Computed values

Formula  Space group  Theory  Remark  Mixing enthalpy with respect to Immm Mg2Pt2Ga and Immm Mg2Au2Ga [meV per atom]
Mg2PtAuGa intermetallic  C2/c  SG4  doubtful  -8.838